At the r2SCAN, with independent particles level, GdO₄Pt₂ (space group I4₁/a) shows a film extinction coefficient at 248 nm of 0.83 and a real part of the film's complex refractive index at 248 nm of 2.13.
According to r2SCAN meta-GGA, C₂O₆Ti (space group Pa3̄) (temperature: 300) has a LTC in the direction of easiest heat flow at 300 K from the phonon Boltzmann equation at the r2SCAN level of 1.38 W m⁻¹ K⁻¹, an isotopically pure average lattice thermal conductivity at 300 K (r2SCAN, BTE) of 1.38 W m⁻¹ K⁻¹, a four-phonon scattering rate of heat-carrying phonons normalized to their total rate at 300 K (Boltzmann equation, r2SCAN functional) of 33.2 %, a cutoff MFP giving half of the total lattice thermal conductivity at 300 K by the BTE with the r2SCAN meta-GGA of 2.8 nm, an aa component of the lattice thermal conductivity tensor at 300 K (BTE with r2SCAN force constants) of 1.38 W m⁻¹ K⁻¹ and a b-axis κ_l at T = 300 K obtained by solving the BTE with the r²SCAN functional of 1.38 W m⁻¹ K⁻¹.
According to HSE06 hybrid DFT, beta-MgMoO₄ has a lattice contribution to the thermal conductivity at 300 K, maximum over all directions (Boltzmann transport, HSE06) of 2.63 W m⁻¹ K⁻¹.
At the r2SCAN+rVV10 level, the GeTe₄Zr (010) surface (space group Cmc2₁) shows a surface energy σ of 0.19 J/m².